We ran LC-ωPBE-D3(BJ)/SMD//B3LYP-D4 on the BN cluster model B(NH2)(OH)–NHB(NH2)2 undergoing B–N bond cleavage by H3PO4 (aq) (3 further explicit waters, etchant at 1 mol/L, associative path) (remark: this method missed its lab check; probably overstates the barrier, as another protonated group would leave first) and found that its effective activation Gibbs energy at 25 °C (maximum rise above the lowest preceding minimum, reactants included) is 54.3 kJ/mol and its log10 of the Eyring rate constant per bond (s⁻¹) at 25 °C and 1 M etchant is 3.3. We ran ωB97M-V/SMD//B3LYP-D4 on Si–N bond scission by N(CH3)4⁺/OH⁻ in water for the Si(NHSiH3)(OH)2-NHSiH3 cluster model of silicon nitride (3 further explicit waters, etchant at 1 mol/L, its parts already together, associative path) (remark: this method missed its lab check) and found that its reactant complex (RC) electronic energy relative to infinitely separated reactants is -85.5 kJ/mol, its electronic energy of transition state 1 (silicon–oxygen bond formation) referenced to the infinitely separated reactants is -36.1 kJ/mol, its electronic energy ΔE of the first intermediate (an adduct) with the separated reactants as zero is -81.7 kJ/mol, its electronic energy of TS2 (H transfer) relative to the separated reactants is -36.0 kJ/mol, its electronic energy of the addition intermediate Int2 relative to the separated-reactant asymptote is -52.7 kJ/mol and its electronic energy of TS3 (Si–N bond cleavage and H transfer) relative to separated reactants is -51.7 kJ/mol. We ran HSE06-D3(BJ)//r2SCAN+rVV10 on the etch step (*Si)2(*SiH)SiH → the surface without it + SiH2(g) (SiH2 leaving, with its neighbour's H) on Si(100)-(2×1), with one H on each dimer atom (1.18 nm² cell) (remark: for the first to leave a perfect terrace; its k-points omit Γ, so the gap may be too wide) and found that its computed Eg (thin slab with surface states, after the step, any gaseous product desorbed) is 1.08 eV, its highest occupied energy level of the slab relative to vacuum after the reaction step and removal of any gaseous product is -5.36 eV and its bottom of the slab's unoccupied states relative to vacuum at the end of the step, with any evolved gas removed is -4.28 eV. When the band of the bend of OH bonded to Si (the higher in wavenumber of 2 such; one mode per cell) at the reacting site after the step Ru(chd)(CO)3 → Ru(chd)(CO)2* + CO (chd = 1,3-cyclohexadiene) on α-cristobalite SiO2(101) with 4.9 single silanols per nm² (1.6 nm² cell) is calculated with rev-vdW-DF2 (remark: not checked against measurements; the product may have lower forms), the infrared intensity I⊥ (per cell, field perpendicular to the surface plane) is 1.5 km/mol.